Computed values

formula; case; theory; remark; result
non-crystalline In–Ga–Zn oxide with [In]:[Ga]:[Zn] = 4:2:3; In atom (bonded to 5 O at 2.05 to 2.25 Å) (the higher in coupling of 2 such), melt-quench model no. 6, without defects; DFT (r2SCAN); "such values missed their lab check, which had only other elements; a learned potential made the glass"; "¹¹⁵In quadrupolar coupling constant C_Q 206 MHz; asymmetry parameter of the nuclear quadrupole interaction 0.88"
non-crystalline In–Ga–Zn oxide with [In]:[Ga]:[Zn] = 2:1:1; "In atom (bonded to 6 O; 3.81 Å from the defect) at an O vacancy (charge 0; the missing O was bonded to 4 In; nearest metals In at 1.9 Å, In at 2.2 Å, In at 2.6 Å, In at 2.7 Å and Zn at 3.2 Å)"; HSE06 on r2SCAN geometries; "such values missed their lab check, which had only other elements; a learned potential made the glass"; ¹¹⁵In quadrupolar coupling constant C_Q 256 MHz
amorphous InGaZnO4 quenched at 270 K/ps; "In atom (with a share of the trapped electrons; neighbours O at 2.16, 2.18, 2.18 and 2.25 Å; nearest metal In at 2.89 Å; 2.48 Å from the defect) at an O vacancy holding one H (charge -1; as H on metal; the missing O was bonded to 1 In and 2 Ga; nearest metals Ga at 1.7 Å, Ga at 1.8 Å, In at 2.5 Å, Ga at 3.4 Å and Zn at 3.4 Å)"; DFT (r2SCAN); "such values missed their lab check, which had only other elements; a learned potential made the glass; metals trap two of the electrons, and in HSE06 such forms are almost never as stable as charge +1; includes a lasting rearrangement of the glass"; "¹¹⁵In quadrupolar coupling constant C_Q -157 MHz; asymmetry parameter of the nuclear quadrupole interaction 0.73"
amorphous In2O3; In atom (bonded to 6 O at 2.11 to 2.33 Å), melt-quench model no. 2, without defects; r2SCAN with semicore states; "such values missed their lab check, which had only other elements; a learned potential made the glass"; ¹¹⁵In quadrupolar coupling constant C_Q -161 MHz